DFT results

When HgPb2SnS4 (P2/m) is calculated with DFT (PBEsol) (remark: doubtful: the cell and its end members may not have kept one structure), the mixing enthalpy with respect to Cmmm Pb3SnS4 and Cmmm Hg3SnS4 is 30.34 meV per atom.